DFT results

crystal	case	functional	remark	adsorption energy (negative if bound) [eV]
hexafluorobutadiene adsorbed on Si(100)-(2×1), with one NH2 and one H on each dimer, and every NH2 on the same side of the row	coverage 0.85 per nm², intact	RPBE-D3//r²SCAN+rVV10	not checked against measurements; at best metastable, as a reacted form is lower in r2SCAN+rVV10	-0.33
CH2F2 on α-quartz SiO2(0001) with 9.7 geminal silanols per nm²	molecularly adsorbed at 0.70 per nm²	rev-vdW-DF2//r²SCAN+rVV10	the same calculation in r2SCAN+rVV10 missed its lab check	-0.20
SiCl4 adsorbate on monoclinic HfO2(001) bearing 7.6 bridging F per nm² from fluorination	molecularly adsorbed at 0.95 per nm²	rev-vdW-DF2//r²SCAN+rVV10	not checked against measurements; one of several forms of this termination; the surface is metastable, as it has a lower form; at best metastable, as a reacted form is lower in r2SCAN+rVV10	-0.43
Zr(OEt)4 adsorbed on hydroxylated α-Al2O3(0001), with 15.3 bridging OH per nm²	molecularly adsorbed at 0.73 per nm²	rev-vdW-DF2//r²SCAN+rVV10	not checked against measurements; counts from the monomer, though the vapour can be largely dimers	-1.72